Simulation summary

r2SCAN+D4 run on BiTeO3Cl (No. 62) finished: calculated band gap = 4.00 eV
r2SCAN meta-GGA run on RuYSi2 (No. 63) finished: calculated band gap = 0.00 eV
HSE06 hybrid DFT run on Ga4GeSb2Te (No. 121) finished: calculated band gap = 0.91 eV
HSE06 hybrid DFT run on SrLa2Y2Al2SiO12 (I41/acd) finished: calculated band gap = 5.06 eV
HSE06 hybrid DFT run on Hf2MgLi2N4 (No. 6) finished: calculated band gap = 2.96 eV
HSE06 hybrid DFT run on K3Sr2Ca2Bi3F20 (I41/amd) finished: calculated band gap = 6.05 eV
HSE06 hybrid DFT run on BeZn3Se4 (No. 115) finished: calculated band gap = 2.94 eV
HSE06 hybrid DFT run on Gd3K3O5NH (No. 12) finished: calculated band gap = 4.12 eV
DFT (PBEsol) run on ScCoSi (Pnma) finished: calculated band gap = 0.00 eV
evGW0 run on Ca2SeS (No. 59) finished: calculated band gap = 4.71 eV
HSE06 hybrid DFT run on IrSnZnMgSbO8 (No. 3) finished: calculated band gap = 2.33 eV
HSE06 hybrid DFT run on boron oxide (B2O3) (No. 167) finished: calculated band gap = 6.73 eV; vs experiment: B2O3 (phase not stated): band gap 9.0 eV